1. Co5AlTa2 (space group C222, #21), +1.2% [100] uniaxial strain: DFT-PBEsol density of states within about 0.2 eV of the Fermi level 0.923 states/eV per atom, spin polarisation near the Fermi level -27.10 %, largest spin moment on one atom 0.802 μB, energy relative to the unstrained cell 1.551 meV/atom, uniaxial stress, positive in tension 3.318 GPa